| formula | case | theory | remark | C 1s core-electron binding energy (CEBE) from the adsorbate-free substrate's vacuum level on a scale anchored to one measured line [eV] |
|---|---|---|---|---|
| amorphous SiO2 with 4.1 Si-CH3 per nm² | C atom (in C5H8O2; bonded to H and 2 C, and to C of the surface) of reacted acetylacetone (enol) (turned into C6H11O2 (with CH3 from the slab, on Si)), coverage 0.69 per nm² | HSE06 ΔSCF on r²SCAN+rVV10 geometries | its lab check passed, but had no case like this; one small patch, and a learned potential made the glass; other products may be lower | 289.63 |
| amorphous HfO2 with 6.7 OH per nm² | C atom (bonded to 3 H and Si; one of 3 alike) of intact adsorbed SiMe3(NMe2), coverage 0.84 per nm² | r²SCAN ΔSCF on r²SCAN+rVV10 geometries | its lab check passed, but had no case like this; one small patch, and a learned potential made the glass | 289.06 |